Simulation summary

We ran r2SCAN+D3(BJ) on a 2D sheet of TlCl2Br [Cm, no. 8] (1 layer) (remark: doubtful) and found that its valence band maximum below the vacuum level is 7.8 eV.